[PBEsol] TaSi4C5 (No. 156), Sb_Ta, 1 out of 4: substitution energy E_sub = 2.99 eV
[PBEsol] Mg-Sc-Pd compound Mg2Sc3Pd3 (No. 193), Ti_Sc, 1 out of 12: substitution energy E_sub = 0.85 eV
[BEEF-vdW] Y9In3N2 (yttrium indium nitride) (No. 164), Cl_N, 1 out of 4 (remark: doubtful: it includes the strain energy of another functional's geometry): substitution energy E_sub = 1.82 eV
[SevenNet-l3i5 (machine-learned potential)] Ag2Cu2O3 (silver copper oxide) (No. 70), P_O (next to 4 Cu), 1 out of 12: substitution energy E_sub = 2.14 eV
[r²SCAN+rVV10] Yb4Rh7Sb6 (ytterbium rhodium antimonide) (No. 229), Pb_Sb, 1 out of 24 (remark: doubtful: it includes the strain energy of another functional's geometry): substitution energy E_sub = 0.98 eV
[r²SCAN] Ti2FeCoSb2 (titanium iron cobalt antimonide) (No. 115), W_Ti, 1 out of 8 (remark: doubtful): substitution energy E_sub = 1.52 eV
[r²SCAN] SnGe3Se8 (No. 5), I_Se (site 4 of 4), 1 out of 24: substitution energy E_sub = 0.99 eV
[PBEsol] cooperite (PtS), Si_S, 1 out of 16 (remark: doubtful): substitution energy E_sub = 1.82 eV